| formula | space group | case | theory | remark | result |
|---|---|---|---|---|---|
| K2PdC2 | P-3m1 | - | PET-OMat-S+D3(BJ) (machine-learned potential) | - | elastic constant C44 6.04 GPa; Poisson's ratio (Hill average) 0.318 |
| Cs2LiInI6 | P4/mmm | - | MACE-MPA-0 (machine-learned potential) | doubtful: it relaxed to a cell whose proportions differ from the given one's by over 8% | elastic constant C44 3.44 GPa |
| Hg6S5Se | P-4m2 | - | Stillinger-Weber (force field) | - | elastic constant C44 28.03 GPa; Poisson's ratio (Hill average) 0.342; longitudinal speed of sound in a polycrystal 3.511 km/s; transverse speed of sound in a polycrystal 1.723 km/s; elastic Debye temperature 195.4 K |
| In3Ga2AlAs6 | P3m1 | - | PET-MAD-S 1.6 (machine-learned potential) | - | elastic constant C44 26.45 GPa |
| Cd2HgTe3 | P3m1 | - | PET-MAD-S 1.6 (machine-learned potential) | - | elastic constant C44 6.79 GPa; Poisson's ratio (Hill average) 0.392; longitudinal speed of sound in a polycrystal 2.789 km/s; transverse speed of sound in a polycrystal 1.174 km/s; elastic Debye temperature 120.5 K |
| FeMn2Ni | P4/mmm | - | PET-OMat-S (machine-learned potential) | not the ground state | elastic constant C44 172.4 GPa; Poisson's ratio (Hill average) 0.010; longitudinal speed of sound in a polycrystal 5.240 km/s; transverse speed of sound in a polycrystal 3.687 km/s; elastic Debye temperature 538.0 K |
| La2SbF2Cl | P4mm | - | PET-MAD-S 1.6 (machine-learned potential) | doubtful: the cell is unstable against strain in DFT | elastic constant C44 11.06 GPa |
| Y2RhZn | P4/mmm | - | MACE-MPA-0 (machine-learned potential) | - | elastic constant C44 32.15 GPa; Poisson's ratio (Hill average) 0.313; longitudinal speed of sound in a polycrystal 4.324 km/s; transverse speed of sound in a polycrystal 2.257 km/s; elastic Debye temperature 270.2 K |
| YCd4SbO4 | P4/mmm | - | PBE | - | elastic constant C44 29.63 GPa |
| Ga3ScO6 | R3 | lattice fixed to that of Ga3AlO6 | MACE-MPA-0 (machine-learned potential) | - | elastic constant C44 91.48 GPa; Poisson's ratio (Hill average) 0.347; longitudinal speed of sound in a polycrystal 8.049 km/s; transverse speed of sound in a polycrystal 3.895 km/s; elastic Debye temperature 612.5 K |
| LuGa2AlO6 | R3 | - | MACE-MPA-0+D3(BJ) (machine-learned potential) | - | elastic constant C44 80.04 GPa; Poisson's ratio (Hill average) 0.307; longitudinal speed of sound in a polycrystal 6.457 km/s; transverse speed of sound in a polycrystal 3.409 km/s; elastic Debye temperature 522.9 K |
| Sc4AlN5 | R-3m | - | PET-MAD-S 1.6 (machine-learned potential) | - | elastic constant C44 159.5 GPa; Poisson's ratio (Hill average) 0.191; longitudinal speed of sound in a polycrystal 9.965 km/s; transverse speed of sound in a polycrystal 6.161 km/s; elastic Debye temperature 919.5 K |